r²SCAN gives the (W(Hf)–Y(Zr)) defect complex in ZrHfO₄ (Pc) (atomically ordered alloy, global-minimum geometry for each charge state q) (remark: not checked against measurements) a (-1/0) thermodynamic transition level above the valence band edge of 3.02 eV, a rate of change with pressure of E_T − E_V for the (0/-1) level of 11 meV/GPa and a pressure derivative of the (0/-1) level depth below the conduction-band minimum of 2 meV/GPa.
HISS predicts that a Ga dangling bond (backed by three N) with added NH2 near the interface of HfO2 on GaN(0001) (d = 0.7 Å into GaN, interface 1: Ga-polar GaN(0001)/HfO₂) (remark: one site in one model; a metastable level in HSE06; a lower structure may be missing; the passivant also bonds to other atoms; its depth differs with its charge; the same calculation in HSE06 missed its lab check) has a thermodynamic charge-state transition energy (+2/+1) from the valence band top of GaN of 1.81 eV and a thermodynamic charge-state transition energy (+1/0) from the valence band top of GaN of 0.47 eV.
transition-state theory with Eckart tunneling on ωB97M-V//ωB97X-D3(BJ) predicts that the gas-phase reaction HfI4 + Si(OH)(CH3)(OSiH3)2 → Hf(OSi(CH3)(OSiH3)2)I3 + HI (second reactant: a molecular model of a silanol beside a methyl; surface modeled: a low-k organosilicate) (remark: not checked against measurements; another of the model's groups binds in the highest saddle, which may lie too low; overstated, as the saddle lies below the reactants) has a log10 P_rxn (per collision, T = 100 °C, high-pressure limit) of -4.4, a log10 P_rxn (per collision, T = 200 °C, high-pressure limit) of -5.1, a log10 P_rxn (per collision, T = 300 °C, high-pressure limit) of -5.5 and a log10 P_rxn (per collision, T = 400 °C, high-pressure limit) of -5.7.
HSE06 on r²SCAN geometries gives Sb on As's site at the As core of the Lomer edge dislocation in GaAs (F-43m) (Burgers vector 1/2⟨110⟩, line along ⟨110⟩, glide plane (001), core structure: 5/7 ring, one defect per 16.0 Å of line) (remark: not checked against measurements; the crystal between the cell's cores is strongly sheared) a thermodynamically stable defect charge state at the core, E_F at 47% of the band gap above the VBM of 0.00 e and a most stable charge state in the bulk with the Fermi level 47% of the way up the gap of 0.00 e.